Q: What does HSE06 on r2SCAN geometries give for an In atom (bonded to 6 O; 3.07 Å from the defect) at interstitial H (charge -1; as a hydroxyl; nearest metals Ga at 2.4 Å, In at 2.8 Å, In at 3.0 Å, In at 3.1 Å and In at 3.1 Å) in amorphous In-Ga-Zn oxide (In:Ga:Zn = 10:1:1) (remark: such values missed their lab check, which had only other elements; a learned potential made the glass; metals trap two of the electrons, and in HSE06 such forms are almost never as stable as charge +1; includes a lasting rearrangement of the glass)?
A: The quadrupole coupling constant C_Q of ¹¹⁵In is 133 MHz.